Computed values

Compound, System, Functional, Remark, +2/0 ionization level above the VBM of bixbyite In₂O₃ [eV]
O vacancy with added NH near the interface of amorphous Al2O3 on bixbyite In2O3(001), "0.0 Å away from interface 1, within the bixbyite In₂O₃", HSE06, one site in one model; the glass itself may hold the carrier; this method missed its lab check, 0.79